Calculated properties

r²SCAN molecular dynamics predicts that one impact of a neutral 4 eV Xe atom on bare Pt(111) (incident at 45° from the normal, on a line that passes 0.88 Å from Pt at the top and 1.29 Å from Pt at the top, slab at 0 K) (remark: one trajectory, not a mean) has a max. Xe depth relative to the highest host atom (positive below, negative above) of -1.98 Å, a r_min(projectile–Pt) over the trajectory of 2.29 Å and a maximum recoil energy Er,max of Pt slab atoms of 0.80 eV.